Calculations on the aqueous cleavage of the Si-C bond of Si(OH)3-CH3 (a cluster model of a low-k organosilicate) by two HF (3 further explicit waters, etchant at 1 mol/L, its parts already together, associative path) with ωB97M-V/C-PCM//B3LYP-D4 (remark: this method missed its lab check; the change with temperature is unreliable) yield a log10 k (Eyring, per bond, k in s⁻¹, 80 °C, 1 M preassociated etchant) of -14.6.
With LC-ωPBE-D3(BJ)/SMD//B3LYP-D4, we obtain for the aqueous cleavage of the Si-O bond of Si(OSi(OH)3)2F-OSi(OH)3 (a cluster model of SiO2) by HF2⁻ (3 further explicit waters, etchant at 1 mol/L, associative path) (remark: this method missed its lab check; the change with temperature is unreliable) a log₁₀(k_TST/s⁻¹) per bond (80 °C, [etchant] = 1 M) of 4.5.
Calculations on the cleavage of the Si–Si bond in the Si cluster model Si(SiH₃)(OH)₂-SiH₃ by HF in water (plus 3 explicit H2O, etchant conc. 1 M, proceeding associatively) with r2SCAN-D4/SMD//B3LYP-D4 (remark: this method missed its lab check; the change with temperature is unreliable) yield a log₁₀(k_TST/s⁻¹) per bond (80 °C, [etchant] = 1 M) of 1.0.
Calculations on the aqueous oxidation of the Si-Si bond of Si(SiH3)(OH)2-SiH3 (a cluster model of silicon) by H2O2 with H3O⁺ (3 further explicit waters, etchant at 1 mol/L, its parts already together, multistep oxidation) with PBE0-D3(BJ)/SMD//B3LYP-D4 (remark: this method missed its lab check; the change with temperature is unreliable) yield a log10 k (Eyring, per bond, k in s⁻¹, 80 °C, 1 M preassociated etchant) of -0.3.
Calculations on the aqueous cleavage of the Si-Cl bond of Si(SiH3)3-Cl (a cluster model of silicon after a halogen's etch) by H3PO4 (3 further explicit waters, etchant at 1 mol/L, associative path) with PBE0-D3(BJ)/SMD//B3LYP-D4 (remark: this method missed its lab check; the change with temperature is unreliable; rough, as its top isn't a saddle) yield a log₁₀(k_TST/s⁻¹) per bond (80 °C, [etchant] = 1 M) of 0.5 and a log₁₀(k_TST/s⁻¹) per bond (160 °C, [etchant] = 1 M) of 0.9.
Calculations on the aqueous cleavage of the Hf-O bond of HfF3-OSi(OH)3 (a cluster model of a silicate of Hf) by acid hydrolysis with H3O⁺ (3 further explicit waters, etchant at 1 mol/L, hydrolysis) with PBE0-D3(BJ)/SMD//B3LYP-D4 (remark: this method missed its lab check; the change with temperature is unreliable; the metal has fewer neighbors than in many solids, so may react far more easily than its film; the metal may hold too few waters; ωB97M-V's barriers on metals are below measured ones; forms with a further bridge, which can be much lower, were left out) yield a log₁₀(k_TST/s⁻¹) per bond (80 °C, [etchant] = 1 M) of 7.4 and a log₁₀(k_TST/s⁻¹) per bond (160 °C, [etchant] = 1 M) of 8.3.
With r2SCAN-D4/SMD//B3LYP-D4, we obtain for the oxidation of the Si–H bond in the silicon cluster model Si(SiH₃)₃–H by peracetic acid in water (oxidation in a single elementary step, 1 molar etchant, 3 more waters included explicitly) (remark: this method missed its lab check; the change with temperature is unreliable; B3LYP-D4 and ωB97M-V disagree, so the saddle may be misplaced) a log₁₀(k_TST/s⁻¹) per bond (80 °C, [etchant] = 1 M) of 0.1.
Calculations on Si–O bond cleavage in Si(OH)₃-OHf(OH)₃ (hafnium silicate cluster model) by OH⁻ in aqueous solution (plus 3 explicit H2O, etchant conc. 1 M, proceeding associatively) with PBE0-D3(BJ)/SMD//B3LYP-D4 (remark: this method missed its lab check; the change with temperature is unreliable; the metal has fewer neighbors than in many solids, so may react far more easily than its film; the metal may hold too few waters; forms with a further bridge, which can be much lower, were left out) yield a log₁₀(k_TST/s⁻¹) per bond (80 °C, [etchant] = 1 M) of 0.3.